Computed values

1. the aqueous cleavage of the Al-O bond of Al(OH)2(H2O)-OSi(OH)3 (a cluster model of a silicate of Al) by HF2⁻ with NH4⁺, 3 further explicit waters, etchant at 1 mol/L, its parts already together, a path on which the metal first binds the new group: r2SCAN-D4/SMD//B3LYP-D4 (remark: this method missed its lab check; includes the metal's uptake of water; the metal may hold too few waters; forms with a further bridge, which can be much lower, were left out) G_rel of the reactant complex (RC) at 25 °C, with the infinitely separated reactants set to zero -32.5 kJ mol⁻¹, free energy of TS1 (Al–F formation with H transfer) relative to the isolated reactants at 25 °C -11.5 kJ mol⁻¹, G_rel of the 1st intermediate (intact bond, new metal-bound group other than H2O, T = 25 °C, referenced to separated reactants) -60.6 kJ mol⁻¹, ΔG‡(TS2) with respect to the separated reactants for Al–F bond formation at 25 °C -37.0 kJ mol⁻¹, Gibbs free energy of the second intermediate (bond intact, new non-water ligand on the metal) relative to the separated reactants at 25 °C -91.0 kJ mol⁻¹, Gibbs free energy of TS3 (H transfer) relative to the separated reactants at 25 °C -44.9 kJ mol⁻¹
2. the aqueous cleavage of the Si-O bond of SiF3-OSi(OSiH3)3 (a cluster model of SiO2) by HF, 3 further explicit waters, etchant at 1 mol/L, associative path: r2SCAN-D4/SMD//B3LYP-D4 (remark: this method missed its lab check) G_rel of the reactant complex (RC) at 25 °C, with the infinitely separated reactants set to zero 26.0 kJ mol⁻¹, free energy of TS1 (Si–F formation with H transfer) relative to the isolated reactants at 25 °C 25.8 kJ mol⁻¹, ΔG of the first intermediate (adduct) vs. separated reactants at 25 °C -12.2 kJ mol⁻¹, ΔG‡(TS2) with respect to the separated reactants for Si–O bond formation at 25 °C 7.6 kJ mol⁻¹, ΔG(IM2) relative to isolated reactants (adduct, T = 25 °C) -0.3 kJ mol⁻¹, relative Gibbs energy of intermediate 3 (adduct, 25 °C, separated reactants = 0) -3.8 kJ mol⁻¹
3. breaking of the Si-N bond of the SiN_x model cluster SiF3-NH2 by the HF/H3O⁺ pair in water, 3 further explicit waters, etchant at 1 mol/L, its parts already together, associative path: r2SCAN-D4/SMD//B3LYP-D4 (remark: this method missed its lab check) G_rel of the reactant complex (RC) at 25 °C, with the infinitely separated reactants set to zero 32.9 kJ mol⁻¹, G_rel of the 1st TS (Si–F formation with 2-fold H transfer, 25 °C, separated reactants as reference) 34.4 kJ mol⁻¹, ΔG of the first intermediate (adduct) vs. separated reactants at 25 °C -54.4 kJ mol⁻¹, ΔG‡(TS2) with respect to the separated reactants for Si–O bond formation at 25 °C -51.6 kJ mol⁻¹, ΔG(IM2) relative to isolated reactants (adduct, T = 25 °C) -71.1 kJ mol⁻¹, relative Gibbs energy of transition state 3 (Si-N cleavage and 2 H transfers, separated reactants = 0, 25 °C) 0.5 kJ mol⁻¹
4. Si–O bond cleavage in Si(OSiH3)3-OH (a cluster model of SiO2) by HF together with H3O⁺ in aqueous solution, 3 further explicit waters, etchant at 1 mol/L, its parts already together, associative path: LC-ωPBE-D3(BJ)/SMD//B3LYP-D4 (remark: this method missed its lab check) G_rel of the reactant complex (RC) at 25 °C, with the infinitely separated reactants set to zero 24.8 kJ mol⁻¹, G_rel of the 1st TS (Si–F formation with 2-fold H transfer, 25 °C, separated reactants as reference) 77.4 kJ mol⁻¹, ΔG of the first intermediate (adduct) vs. separated reactants at 25 °C 53.3 kJ mol⁻¹, ΔG(IM2) relative to isolated reactants (adduct, T = 25 °C) 39.8 kJ mol⁻¹, ΔG‡ for Si-O bond cleavage via TS3 measured from the separated reactants at 25 °C 49.6 kJ mol⁻¹, relative free energy of the product complex (PC) at 25 °C, with the sum of the isolated reactants set to zero 10.2 kJ mol⁻¹